First-principles data

Fe6Al2PN [C2/m, #12] by PET-OMat-S (machine-learned potential) => heat of formation -0.14 eV/atom
NbCo4Ga3 [I4/mmm] by rSCAN (remark: doubtful: it includes the strain energy of another functional's geometry) => heat of formation -0.28 eV/atom
Cu4ZnAl [P-1, #2] by DFT (PBEsol) (remark: doubtful: it relaxed to a cell whose proportions differ from the given one's by over 8%) => heat of formation -0.14 eV/atom
Sr3TiAl2O9 [P-3m1, #164] by GAM => heat of formation -2.32 eV/atom
ordered Zn0.2Mg0.8Se0.4Te0.6 [C2/m, #12] by OFR2 (remark: doubtful: it includes the strain energy of another functional's geometry) => heat of formation -0.88 eV/atom
HfNb5MoN7 [I4mm, #107] by DFT (r2SCAN) => heat of formation -1.20 eV/atom
Cs2ScAlF4Cl4 [I4/mmm] by DFT (PBEsol) => heat of formation -2.78 eV/atom
MgCrF5 [C2/c] by RPA@r2SCAN => heat of formation -3.24 eV/atom
Mg6NAsBi2 [Fm-3m] by DFT (r2SCAN) => heat of formation -0.56 eV/atom
Ca2Au4Zn3Ga [P-4m2, #115] by MS-B86bl (remark: doubtful: it includes the strain energy of another functional's geometry) => heat of formation -0.54 eV/atom
NbOI2 [C2/m, #12] by DFT-LDA (remark: doubtful: it includes the strain energy of another functional's geometry) => heat of formation -1.81 eV/atom
Pt5AgSe [P4/mmm, #123] by DFT (r2SCAN) => heat of formation 0.04 eV/atom
HfSe2 [Pnma, #62] by optPBE-vdW => heat of formation -1.11 eV/atom
Ba2ScBiNb2O9 [Cmmm, #65] by DFT (PBEsol) => heat of formation -2.74 eV/atom
K3LuH2F4 [C2/m, #12] by DFT (PBEsol) => heat of formation -2.31 eV/atom
Cr4MoN3 [P63/mmc] by LAK (remark: doubtful: it includes the strain energy of another functional's geometry) => heat of formation -0.36 eV/atom